Simulation summary

When MnFeGa (I4mm) is calculated with DFT (r2SCAN), the absorption of a small sphere in water (400 to 700 nm) is 18 μm²/μm³ and the absorption of a small sphere in water (700 to 1350 nm) is 7.5 μm²/μm³.
We ran r²SCAN+U on Sr2MnScO6 (Fm-3m) and found that its absorption of a small sphere in water (400 to 700 nm) is 0.60 μm²/μm³ and its absorption of a small sphere in water (700 to 1350 nm) is 8.9 μm²/μm³.
We ran DFT (r2SCAN) on Li5Zr3S8 (R-3m) and found that its absorption of a small sphere in water (400 to 700 nm) is 3.2 μm²/μm³ and its absorption of a small sphere in water (700 to 1350 nm) is 2.5 μm²/μm³.
We ran DFT (r2SCAN) on BaRh3B2 (P6/mmm) and found that its absorption of a small sphere in water (400 to 700 nm) is 16 μm²/μm³ and its absorption of a small sphere in water (700 to 1350 nm) is 5.3 μm²/μm³.
When Y3IrPtAl2Sn2 (Amm2) is calculated with DFT (r2SCAN), the absorption of a small sphere in water (400 to 700 nm) is 14 μm²/μm³ and the absorption of a small sphere in water (700 to 1350 nm) is 5.9 μm²/μm³.
We ran r²SCAN+rVV10 on HgAs2 (C2/m) and found that its absorption of a small sphere in water (400 to 700 nm) is 8.3 μm²/μm³ and its absorption of a small sphere in water (700 to 1350 nm) is 2.7 μm²/μm³.
When Hf2TaGe6 (C222) is calculated with DFT (r2SCAN), the absorption of a small sphere in water (400 to 700 nm) is 9.5 μm²/μm³ and the absorption of a small sphere in water (700 to 1350 nm) is 3.8 μm²/μm³.
When RhPt3In2 (Pmc21) is calculated with DFT (r2SCAN), the absorption of a small sphere in water (400 to 700 nm) is 17 μm²/μm³ and the absorption of a small sphere in water (700 to 1350 nm) is 3.7 μm²/μm³.